DFT results

| Formula | Space group | Functional | Calculated Eg^dir [eV] |
|---|---|---|---|
| C10H4F2O2S | Pnma, no. 62 | r²SCANh | 4.538 |
| In2Sc2As3F3 | C2, no. 5 | r2SCAN | 0.593 |